Computed values

BLYP predicts that Ti2BC (Amm2) (remark: doubtful: it includes the strain energy of another functional's geometry) has an energy of mixing from TiB and TiC in the Cmcm structure of 189.6 meV/atom.

BLYP predicts that Ti4BC3 (Cm, No. 8) (remark: doubtful: it includes the strain energy of another functional's geometry) has an energy of mixing from TiB and TiC in the Cmcm structure of 374.4 meV/atom.